1. CoPdSn2 (space group P-3m1, No. 164), (10-10)-oriented surface, 3.4 Å thick film: PBEsol WF 4.4 eV
2. TaMo2CN2 (space group P-6m2, No. 187), (11-20)-oriented surface, 7.2 Å thick film: HSE06 WF 4.6 eV
3. Ti3Ru4Al (space group I4/mmm), (100) surface, 10.7 Å film: SOGGA WF 4.6 eV
4. IrCu (space group P4/nmm, No. 129), (110)-oriented surface, 7.7 Å thick film: PBEsol WF 5.3 eV
5. Ti2V2C3N (space group R-3m), (11-20) surface, 5.9 Å film: HSE06 WF 4.0 eV
6. Ni2Si (dinickel silicide) (space group P4/nmm, No. 129), (100)-oriented surface, 11.9 Å thick film: HSE06 WF 4.7 eV [measured: Ni2Si (Pnma): work function = 4.9 eV]
7. HfNbSnS6 (space group P312), sheet, 1 layer: r2SCAN+D3(BJ) WF 5.8 eV
8. Ag2In3 (space group C2/m, No. 12), (100)-oriented surface, 9.0 Å thick film: rev-vdW-DF2 WF 4.3 eV
9. NbMoS3Se, nanosheet: r2SCAN+SOC (remark: doubtful) WF 6.0 eV
10. RuCo3Cu (space group R3m, No. 160), (11-20)-oriented surface, 3.8 Å thick film: r2SCAN WF 4.3 eV
11. YbPb3 (space group Pm-3m, No. 221), (111)-oriented surface, 8.3 Å thick film: HSE06 WF 3.6 eV
12. Y3Cu2 (space group Cmmm, No. 65), (110)-oriented surface, 8.5 Å thick film: mBEEF WF 3.1 eV
13. V2Pt (space group Fmmm, No. 69), (001)-oriented surface, 17.6 Å thick film: r2SCAN WF 4.8 eV
14. Ta2MoSi2 (space group P4/mbm, No. 127), (100)-oriented surface, 13.1 Å thick film: PBEsol WF 4.6 eV
15. RuCoCu2 (space group P4/mmm, No. 123), (110)-oriented surface, 8.8 Å thick film: r2SCAN (remark: doubtful) WF 4.5 eV
16. Ta3In (space group P4/mmm, No. 123), (110)-oriented surface, 4.8 Å thick film: PBEsol WF 4.8 eV
17. Nb2W (space group I4/mmm), (001) surface, 4.9 Å film: PBEsol WF 3.7 eV
18. Ti5TaIn4 (space group P4/mmm, No. 123), (110)-oriented surface, 8.3 Å thick film: HSE06 WF 4.3 eV
19. La3Rh2NiSn3 (space group P-62m), (10-10) surface, 12.9 Å film: LDA WF 2.9 eV
20. MgZr2Pt (space group P4mm, No. 99), (110)-oriented surface, 9.4 Å thick film: PBEsol WF 3.9 eV
21. VW2Si6 (space group C222, No. 21), (001)-oriented surface, 6.4 Å thick film: HISS WF 4.4 eV
22. Mg2LaZn2, (100) slab, around 9 Å in thickness, indices relative to the ordered structure's axes, outermost La exchanged for Ce: HSE06 WF 3.4 eV
23. MnAu8Cu2 (space group C2/m, No. 12), (001)-oriented surface, 12.1 Å thick film: BEEF-vdW WF 4.8 eV
24. PdNiSn4 (space group P21/c), (010) surface, 10.4 Å film: PBEsol (remark: doubtful: this method may have relaxed the cell to another structure than the given one) WF 4.3 eV